DFT results

SnZr3O8 (space group Immm) by PBEsol → volume 13 Å³ per atom
Al4Sc5La (space group P4/mmm) by mBEEF (remark: doubtful: it includes the strain energy of another functional's geometry) → formation energy -0.4 eV per atom
beta-cristobalite-type germania (space group I-42d) by DD-RSH-CAM → calculated band gap 8.7 eV; vs expt.: GeO2 (rutile, P42/mnm): band gap = 4.6 eV
TiZr2HfN4 (space group P-6m2) by r2SCAN → phonon-limited resistivity at 300 K 22 μΩ cm
ordered Ge0.25Si0.75 (space group P-4m2), (001) biaxial strain, ε∥ = +1.5%, ε⊥ = 0 by PBEsol → energy relative to the unstrained cell 5.670 meV/atom, mean in-plane stress, positive in tension 2.902 GPa
V2TaSiC4 (space group P3m1), pressurized to 4.5 GPa by r2SCAN → lattice constant a 3.163 Å, lattice constant c 10.62 Å, density 6.478 g/cm³, mean distance to the nearest neighbour 1.919 Å, mean distance from the V site to its 4 nearest neighbours 1.939 Å
HgCd4S3Te2 (space group R3m), [11-20]–[1-100] shear strain: +2.25% by PET-OMat-S (machine-learned potential) (remark: without LO-TO splitting) → highest zone-center phonon 270 cm⁻¹
SnTaTiSe6 (space group P3m1) by LDA → formation energy -0.7 eV per atom